MgPb$_{2}$As$_{2}$ in Cmc2$_{1}$ was studied in r2SCAN+rVV10, where its number of electrons in occupied 6s states per Pb atom equals 1.8, its barycentre of the filled part of the Pb 6s band referenced to the valence band edge E$_{v}$ equals -8.15 eV, its number of electrons in occupied 6p states per Pb atom equals 2.0, its number of electrons in occupied 4s states per As atom equals 1.7, its barycentre of the filled part of the As 4s band referenced to the valence band edge E$_{v}$ equals -10.54 eV and its number of electrons in occupied 4p states per As atom equals 4.1. Within r²SCAN, NdMgSn in I4/mmm is found to have a number of electrons in occupied 5d states per Nd atom of 2.4, a neodymium 5d band centre (filled states only, Fermi level at zero) of -1.56 eV, a number of electrons in occupied 5s states per Sn atom of 1.5, a tin 5s band centre (filled states only, Fermi level at zero) of -7.27 eV, a number of electrons in occupied 5p states per Sn atom of 3.4 and a tin 5p band centre (filled states only, Fermi level at zero) of -1.88 eV. Sc$_{2}$CuAuSn$_{2}$ in Pm was studied in r²SCAN, where its number of electrons in occupied 5s states per Sn atom equals 1.5, its tin 5s band centre (filled states only, Fermi level at zero) equals -7.85 eV, its number of electrons in occupied 5p states per Sn atom equals 3.4 and its tin 5p band centre (filled states only, Fermi level at zero) equals -2.75 eV. Within r2SCAN+rVV10, Cs$_{3}$PaPu$_{2}$Se$_{6}$ in C2/m is found to have a number of electrons in occupied 5p states per Cs atom of 6.0, a cesium 5p band centre (filled states only, Fermi level at zero) of -10.31 eV, a number of electrons in occupied 6d states per Pa atom of 2.4, a number of electrons in occupied 5f states per Pa atom of 1.8, a protactinium 5f band centre (filled states only, Fermi level at zero) of -1.39 eV and a number of electrons in occupied 6d states per Pu atom of 1.8. Ac$_{2}$Ge$_{2}$O$_{7}$ in P1 was studied in r²SCAN, where its number of electrons in occupied 6d states per Ac atom equals 1.0, its barycentre of the filled part of the Ac 6d band referenced to the valence band edge E$_{v}$ equals -2.29 eV, its number of electrons in occupied 5f states per Ac atom equals 0.4, its barycentre of the filled part of the Ac 5f band referenced to the valence band edge E$_{v}$ equals -1.79 eV, its number of electrons in occupied 4s states per Ge atom equals 0.6 and its barycentre of the filled part of the Ge 4s band referenced to the valence band edge E$_{v}$ equals -6.45 eV. Mn$_{2}$Te$_{3}$ in C2/m was studied in r2SCAN+rVV10, where its number of electrons in occupied 3d states per Mn atom equals 5.4, its manganese 3d band centre (filled states only, Fermi level at zero) equals -3.69 eV, its number of electrons in occupied 5s states per Te atom equals 1.9, its tellurium 5s band centre (filled states only, Fermi level at zero) equals -11.38 eV, its number of electrons in occupied 5p states per Te atom equals 4.6 and its tellurium 5p band centre (filled states only, Fermi level at zero) equals -2.95 eV. Within r²SCAN, Zr$_{5}$Sn$_{3}$P in P6$_{3}$/mcm is found to have a number of electrons in occupied 4d states per Zr atom of 3.2, a zirconium 4d band centre (filled states only, Fermi level at zero) of -1.99 eV, a number of electrons in occupied 5s states per Sn atom of 1.3, a tin 5s band centre (filled states only, Fermi level at zero) of -7.84 eV, a number of electrons in occupied 5p states per Sn atom of 3.0 and a tin 5p band centre (filled states only, Fermi level at zero) of -2.63 eV. Within r2SCAN+rVV10, SnSbAs$_{2}$ in Cm is found to have a number of electrons in occupied 5s states per Sn atom of 1.6, a tin 5s band centre (filled states only, Fermi level at zero) of -6.88 eV, a number of electrons in occupied 5p states per Sn atom of 2.2, a number of electrons in occupied 5s states per Sb atom of 1.8, an antimony 5s band centre (filled states only, Fermi level at zero) of -9.08 eV and a number of electrons in occupied 5p states per Sb atom of 2.8. Within r²SCAN, Ag$_{5}$GaAl$_{2}$ in Pbam is found to have a number of electrons in occupied 4d states per Ag atom of 9.8, a silver 4d band centre (filled states only, Fermi level at zero) of -5.57 eV, a number of electrons in occupied 4s states per Ga atom of 1.3, a gallium 4s band centre (filled states only, Fermi level at zero) of -6.69 eV, a number of electrons in occupied 4p states per Ga atom of 2.5 and a gallium 4p band centre (filled states only, Fermi level at zero) of -3.96 eV. Within r2SCAN+rVV10, CuSbSe$_{2}$ in R3m is found to have a number of electrons in occupied 3d states per Cu atom of 9.6, a copper 3d band centre (filled states only, Fermi level at zero) of -3.03 eV, a number of electrons in occupied 5s states per Sb atom of 1.9, an antimony 5s band centre (filled states only, Fermi level at zero) of -9.01 eV, a number of electrons in occupied 5p states per Sb atom of 2.7 and a number of electrons in occupied 4p states per Se atom of 4.5. Within r²SCAN, Sr$_{2}$PdRhN$_{2}$ in Pmmm is found to have a number of electrons in occupied 4d states per Pd atom of 8.9, a palladium 4d band centre (filled states only, Fermi level at zero) of -3.31 eV, a number of electrons in occupied 4d states per Rh atom of 8.0, a rhodium 4d band centre (filled states only, Fermi level at zero) of -2.33 eV, a number of electrons in occupied 2p states per N atom of 4.3 and a nitrogen 2p band centre (filled states only, Fermi level at zero) of -3.79 eV. Ca$_{2}$TaPt$_{4}$Ge$_{3}$ in P-4m2 was studied in r²SCAN, where its number of electrons in occupied 5d states per Ta atom equals 4.0, its tantalum 5d band centre (filled states only, Fermi level at zero) equals -3.05 eV, its number of electrons in occupied 5d states per Pt atom equals 9.0, its platinum 5d band centre (filled states only, Fermi level at zero) equals -4.20 eV, its number of electrons in occupied 4s states per Ge atom equals 1.5 and its germanium 4s band centre (filled states only, Fermi level at zero) equals -9.43 eV. Rh$_{5}$CuAl$_{4}$ in P4/mmm was studied in r²SCAN, where its number of electrons in occupied 4d states per Rh atom equals 8.5, its rhodium 4d band centre (filled states only, Fermi level at zero) equals -2.99 eV, its number of electrons in occupied 3d states per Cu atom equals 9.7, its copper 3d band centre (filled states only, Fermi level at zero) equals -2.21 eV, its number of electrons in occupied 3p states per Al atom equals 2.0 and its aluminum 3p band centre (filled states only, Fermi level at zero) equals -4.42 eV. Within r²SCAN, La2InGa2 in C2/m is found to have a number of electrons in occupied 5p states per In atom of 1.9, an indium 5p band centre (filled states only, Fermi level at zero) of -2.88 eV, a number of electrons in occupied 4s states per Ga atom of 1.1, a gallium 4s band centre (filled states only, Fermi level at zero) of -6.25 eV, a number of electrons in occupied 4p states per Ga atom of 2.1 and a gallium 4p band centre (filled states only, Fermi level at zero) of -2.12 eV. KBe$_{2}$InF$_{8}$ in C2/m was studied in r²SCAN, where its number of electrons in occupied 2p states per F atom equals 5.6 and its barycentre of the filled part of the F 2p band referenced to the valence band edge E$_{v}$ equals -2.01 eV. C$_{3}$H$_{5}$CdCl$_{3}$N$_{2}$ in C2/c was studied in r2SCAN+rVV10, where its number of electrons in occupied 4d states per Cd atom equals 10, its barycentre of the filled part of the Cd 4d band referenced to the valence band edge E$_{v}$ equals -6.43 eV, its number of electrons in occupied 2p states per C atom equals 2.8, its barycentre of the filled part of the C 2p band referenced to the valence band edge E$_{v}$ equals -4.76 eV, its number of electrons in occupied 2p states per N atom equals 3.3 and its barycentre of the filled part of the N 2p band referenced to the valence band edge E$_{v}$ equals -6.47 eV. monoclinic Rb2TiI4F2 in C2/m was studied in r2SCAN+rVV10, where its number of electrons in occupied 4p states per Rb atom equals 6.0, its barycentre of the filled part of the Rb 4p band referenced to the valence band edge E$_{v}$ equals -10.17 eV, its number of electrons in occupied 3d states per Ti atom equals 2.2, its barycentre of the filled part of the Ti 3d band referenced to the valence band edge E$_{v}$ equals -3.57 eV, its number of electrons in occupied 5p states per I atom equals 5.4 and its barycentre of the filled part of the I 5p band referenced to the valence band edge E$_{v}$ equals -1.50 eV. Within r2SCAN+rVV10, AmO$_{2}$(H$_{2}$AsO$_{4}$)$_{2}$·H$_{2}$O in C2/c is found to have a number of electrons in occupied 6d states per Am atom of 1.5, a barycentre of the filled part of the Am 6d band referenced to the valence band edge E$_{v}$ of -3.35 eV, a number of electrons in occupied 5f states per Am atom of 5.9, a barycentre of the filled part of the Am 5f band referenced to the valence band edge E$_{v}$ of -1.39 eV, a number of electrons in occupied 1s states per H atom of 0.3 and a barycentre of the filled part of the H 1s band referenced to the valence band edge E$_{v}$ of -6.36 eV. Within r2SCAN+rVV10, Rb$_{3}$K$_{2}$AuSb$_{2}$ in R-3m is found to have a number of electrons in occupied 5s states per Sb atom of 1.8, a barycentre of the filled part of the Sb 5s band referenced to the valence band edge E$_{v}$ of -8.13 eV, a number of electrons in occupied 5p states per Sb atom of 4.6 and a barycentre of the filled part of the Sb 5p band referenced to the valence band edge E$_{v}$ of -0.90 eV. Within r²SCAN, MnNiCu$_{2}$ in I4/mmm is found to have a number of electrons in occupied 3d states per Mn atom of 5.7, a manganese 3d band centre (filled states only, Fermi level at zero) of -2.90 eV, a number of electrons in occupied 3d states per Ni atom of 9.0, a nickel 3d band centre (filled states only, Fermi level at zero) of -1.73 eV, a number of electrons in occupied 3d states per Cu atom of 9.7 and a copper 3d band centre (filled states only, Fermi level at zero) of -3.17 eV. LaUPu$_{2}$O$_{8}$ in Pmmm was studied in r2SCAN+U, where its number of electrons in occupied 5f states per U atom equals 2.5, its barycentre of the filled part of the U 5f band referenced to the valence band edge E$_{v}$ equals -1.93 eV, its number of electrons in occupied 6d states per Pu atom equals 1.3, its barycentre of the filled part of the Pu 6d band referenced to the valence band edge E$_{v}$ equals -4.09 eV, its number of electrons in occupied 5f states per Pu atom equals 4.7 and its barycentre of the filled part of the Pu 5f band referenced to the valence band edge E$_{v}$ equals -2.05 eV. Within r²SCAN, SrPd$_{4}$Pt$_{2}$ in I4/mmm is found to have a number of electrons in occupied 4d states per Pd atom of 9.4, a palladium 4d band centre (filled states only, Fermi level at zero) of -2.35 eV, a number of electrons in occupied 5d states per Pt atom of 9.0 and a platinum 5d band centre (filled states only, Fermi level at zero) of -3.03 eV. Y$_{3}$Sc$_{2}$Sn$_{3}$ in P6$_{3}$/mcm was studied in r²SCAN, where its number of electrons in occupied 4d states per Y atom equals 2.0, its yttrium 4d band centre (filled states only, Fermi level at zero) equals -1.53 eV, its number of electrons in occupied 3d states per Sc atom equals 1.8, its scandium 3d band centre (filled states only, Fermi level at zero) equals -1.56 eV, its number of electrons in occupied 5s states per Sn atom equals 1.4 and its tin 5s band centre (filled states only, Fermi level at zero) equals -7.56 eV. VMnFe$_{6}$ in Pm-3 was studied in r²SCAN, where its number of electrons in occupied 3d states per V atom equals 4.0, its vanadium 3d band centre (filled states only, Fermi level at zero) equals -2.15 eV, its number of electrons in occupied 3d states per Mn atom equals 5.7, its manganese 3d band centre (filled states only, Fermi level at zero) equals -3.24 eV, its number of electrons in occupied 3d states per Fe atom equals 6.7 and its iron 3d band centre (filled states only, Fermi level at zero) equals -2.87 eV.